Formula  System  Theory  Result
gas-phase reaction Co(CO)2(NO)(NMe3) → Co(CO)2(NO) + NMe3  -  PBE0-D3(BJ)  Co-N distance to the leaving ligand in the reactant 2.117 Å; total Wiberg-Mayer bond order to the leaving ligand 0.19; relaxed force constant of the bond that breaks 96 N/m; Bader charge on the leaving ligand in the reactant 0.12 e; electronic dissociation energy to unrelaxed fragments 125 kJ/mol
the gas-phase reaction CoCl2(tmeda) → CoCl2 + tmeda  tmeda: tetramethylethylenediamine  PBE0-D3(BJ)  Co-N distance to the leaving ligand in the reactant 2.127 Å; total Wiberg-Mayer bond order to the leaving ligand 0.47; Bader charge on the leaving ligand in the reactant 0.22 e; electronic dissociation energy to unrelaxed fragments 289 kJ/mol
the gas-phase reaction Co(iPr-fmd)2 → Co(iPr-fmd) + iPr-fmd  iPr-fmd: N,N'-diisopropylformamidinato  PBE0-D3(BJ)  Co-N distance to the leaving ligand in the reactant 2.025 Å; total Wiberg-Mayer bond order to the leaving ligand 0.68; Bader charge on the leaving ligand in the reactant -0.62 e; electronic dissociation energy to unrelaxed fragments 431 kJ/mol
the gas-phase reaction Co(tBu-dad)2 → Co(tBu-dad) + tBu-dad  tBu-dad: 1,4-di-tert-butyl-1,4-diazabutadiene  PBE0-D3(BJ)  Co-N distance to the leaving ligand in the reactant 1.970 Å; total Wiberg-Mayer bond order to the leaving ligand 0.78; Bader charge on the leaving ligand in the reactant -0.60 e; electronic dissociation energy to unrelaxed fragments 434 kJ/mol